Formula & Symmetry & Case & Method & net μ_spin per cell [Bohr magnetons] & Largest local spin magnetic moment μ_spin [Bohr magnetons] \\
\hline
tetragonal MgZnO2 & P-4m2 & V_Zn (q = 0) defect, 32 atoms/cell & r2SCAN & 2 & 0.315 \\